Simulation summary

formula, space group, system, functional, remark, result
tungsten disilicide, I4/mmm, "freestanding 0.68 nm thick membrane with (110) surface orientation, made, 3 atomic layers, with 5.6 F atoms/nm² adsorbed in an ordered layer on the top face, 300 K, current along [1-10]", r²SCAN, "not checked against measurements; magnetic here, unlike the bulk, perhaps spuriously", ballistic conductance per unit width at E − EF = -0.2 eV 4.00 G₀/nm; ballistic conductance per unit width at E − EF = -0.1 eV 4.31 G₀/nm; ballistic conductance per unit width at E − EF = +0.1 eV 5.03 G₀/nm; ballistic conductance per unit width at E − EF = +0.2 eV 4.77 G₀/nm
the reaction Mo(NH2)(OH)* → Mo(NH2)* + OH* on Mo/N-terminated β-Mo2N(001), -, -, harmonic transition-state theory on rev-vdW-DF2, this method missed its lab check on barriers; the program warned about an electronic state, "log10 of the forward rate constant in s⁻¹ at 200 °C -2.5; log10 of the forward rate constant in s⁻¹ at 300 °C 0.2; log10 of the forward rate constant in s⁻¹ at 400 °C 2.1; common logarithm of the rate constant of the back reaction in s⁻¹ per site, at 300 °C and unit coverages 9.4"
interstitial H in amorphous Ga-Zn oxide (Ga:Zn = 1:1), -, 162-atom sample no. 4, DD-PBE0 + transition-state theory with r2SCAN prefactors, "a learned potential made the glass; the activation energy is too high, to judge by measurements", "lg(D / cm² s⁻¹) at 100 °C, Fermi level at EC, with trapping at charge -1 -27.4; lg(D / cm² s⁻¹) at 200 °C, Fermi level at EC, with trapping at charge -1 -21.8; lg(D / cm² s⁻¹) at 300 °C, Fermi level at EC, with trapping at charge -1 -18.2; lg(D / cm² s⁻¹) at 400 °C, Fermi level at EC, with trapping at charge -1 -15.7"
dipolar dissociation (DD) channel e⁻ + Te(NH2)2 → [NH2]⁻ + [Te(NH2)]⁺ + e⁻ (gas phase), -, -, r2SCAN-D4//ωB97X-D3(BJ), not checked against measurements; a ground state's spin is unsure, thermochemical onset at 0 K 9.67 eV
hcp Ru(0001) / 7.2 F atoms per nm² / CsCl-type RuAl(110) junction, -, "listed from the bottom up, matched at 15:8 surface cells, strained by up to 2%, close-packed rows parallel", LDA + Landauer transport, the same calculation in r2SCAN missed its lab check on sharp joins of pure metals; an idealized interface; its magnetic state is unsure; a lower structure may exist, spin-up resistance-area product 3.73 fΩ m²; specific resistance for spin-down electrons 3.73 fΩ m²
diamond cubic Si, Fd-3m, H on Si's site, HSE, a charge may not be stable; this method missed its lab check, (−1/−2) thermodynamic transition level above the valence band edge 1.10 eV; (−1/−2) thermodynamic transition level below the conduction band edge 0.04 eV
CH2CHCCH2(ads) on Ir(211), -, -, rev-vdW-DF2, -, shortest adsorbate-to-substrate C–Ir bond distance 2.04 Å; longest C-H bond length in the adsorbate 1.10 Å; longest carbon-carbon bond length in the adsorbate 1.47 Å
non-crystalline In–Ga–Zn oxide with [In]:[Ga]:[Zn] = 10:1:1, -, "O atom (of a hydroxyl; neighbours Zn at 2.12 Å (which has 4 O), In at 2.19 Å (5 O), In at 2.20 Å (6 O); H at 0.982 Å; 0.98 Å from the defect) at interstitial H (charge +1; as a hydroxyl; nearest metals In at 2.5 Å, In at 2.6 Å, Zn at 2.8 Å, In at 3.1 Å and Ga at 3.3 Å)", LAK on r2SCAN geometries, such values missed their lab check; a learned potential made the glass, oxygen-17 quadrupolar coupling C_Q -5.92 MHz; EFG asymmetry parameter η 0.42